First-principles data

## β-acetonitrile (C2H3N) (space group Cmc21), +3% uniaxial strain along [010]
HSE06+D3 results
average strain perpendicular to the loading direction: -0.819 %

## Cs4CrGeBr12 (space group R-3m), -3% uniaxial strain along [0001]
PBEsol results
average strain perpendicular to the loading direction: 0.810 %

## TaN (space group P-62m), +1% uniaxial deformation along [1-100]
r2SCAN results
average strain perpendicular to the loading direction: -0.249 %

## RbMgCuTe<sub>2</sub> (space group I-4m2), +1% uniaxial deformation along [110]
HSE06 results
average strain perpendicular to the loading direction: -0.324 %

## Cd5S4Se (space group I4/m), +1% uniaxial strain along [001]
r2SCAN results
average strain perpendicular to the loading direction: -0.273 %

## FeNi<sub>9</sub>Cu<sub>2</sub> (space group P4/mmm), +1.2% uniaxial deformation along [001]
r2SCAN results
average strain perpendicular to the loading direction: -0.479 %

## SnGe<sub>3</sub>Se<sub>2</sub>Te<sub>2</sub> (space group R3m), -2.25% uniaxial deformation along [1-100]
r2SCAN+rVV10 results
average strain perpendicular to the loading direction: 0.873 %

## YTeF (space group P6<sub>3</sub>/mmc), +3.6% uniaxial deformation along [11-20]
HSE06 results
average strain perpendicular to the loading direction: -1.014 %

## B<sub>5</sub>AlP<sub>5</sub>As (space group P3m1), -3% uniaxial deformation along [11-20]
r2SCAN results
average strain perpendicular to the loading direction: 0.329 %

## RuCoNi<sub>2</sub>Si<sub>8</sub> (space group R-3m), -2% uniaxial deformation along [1-100]
PBEsol results
average strain perpendicular to the loading direction: 0.676 %

## SnMg2F6 (space group P-62m), -0.5% uniaxial strain along [0001]
PBEsol results
average strain perpendicular to the loading direction: 0.123 %

## Co2B (space group I4/mcm), -1% uniaxial strain along [110]
PBEsol results
average strain perpendicular to the loading direction: 0.357 %

## Ta2Co (space group I4/mcm), -3% uniaxial strain along [110]
r2SCAN results
average strain perpendicular to the loading direction: 1.224 %

## 4H-GeC, -3% uniaxial deformation along [0001]
r2SCAN results
average strain perpendicular to the loading direction: 0.327 %

## Hf<sub>2</sub>TlC (space group P6<sub>3</sub>/mmc), +1.5% uniaxial deformation along [0001]
r2SCAN results
average strain perpendicular to the loading direction: -0.238 %

## Sc<sub>3</sub>As<sub>2</sub>Se (space group P6<sub>3</sub>/mmc), -1.5% uniaxial deformation along [0001]
r2SCAN results
average strain perpendicular to the loading direction: 0.402 %